Simulation summary

RPBE on rescaled rev-vdW-DF2 geometries predicts that one F atom replacing one Al atom 4.7 Å under the Al-terminated (001) face of theta-phase CuAl2 (F relaxes off the site) (remark: the same calculation in rev-vdW-DF2 missed its lab check on pure metals) has a substitution energy (F taken from gaseous HF minus ½ H2, Al returned to solid Al) of 0.58 eV.
r²SCAN+rVV10//rev-vdW-DF2 gives the reaction tmm* + O* → CH2C(CH)CH2* + OH* on Ru(0001) (tmm: trimethylenemethane) (remark: the same calculation in rev-vdW-DF2 missed its lab check) an activation barrier from the separately adsorbed reactants of 1.96 eV.
ωB97X-D3(BJ) gives the transition state of the gas-phase protolysis AlH(CH3)2 + N2H4 → Al(NH2NH)(CH3)2 + H2 (singlet path) a H-H distance (forming bond) of 1.00 Å and a H-H Mayer bond order (forming bond) of 0.49.
r²SCAN+rVV10 predicts that the reaction O-SiMe3* + AlCl3 → O-AlCl2* + SiMe3Cl (inhibitor's displacement; following O-H* + SiMe3(NMe2) → O-SiMe3* + HNMe2; the grafted Si is bonded to one O of the surface) on alpha-cristobalite SiO2 (101) surface, single silanol coverage 4.9 /nm² (1.63 nm² cell) (remark: not checked against measurements) has an adsorption energy before reaction (negative if bound) of -1.66 eV and a reaction energy (from the separated reactants to the separated products, at the best site found) of -0.97 eV.